{"compound": "gaseous ClOF⁻", "system": "doublet, anion of: fluorooxochlorine", "method": "ωB97X-D3(BJ)", "Cl-O distance [Å]": 1.605, "Cl-F distance [Å]": 2.141, "F-Cl-O angle [degrees]": 180}